{"formula": "Al3Sc", "sg": "Pm-3m", "case": "Ru on Sc's site at the coherent twin boundary on (111), a mirror twin, relative to its site in the bulk", "xc": "PBEsol on rescaled r2SCAN geometries (VASP)", "remark": "not checked against measurements; the reference site may not be converged; a lower structure may be missing", "site energy (0.0 Å from the fault's middle, beside 12 Al) [eV]": -0.049, "site energy (2.3 Å from the fault's middle, beside 12 Al) [eV]": -0.262}